| Formula | Space group | Theory | Density of states within about 0.4 eV of the Fermi level [states/eV per atom] |
|---|---|---|---|
| SrZnSi | P63/mmc | AM05 | 0.295 |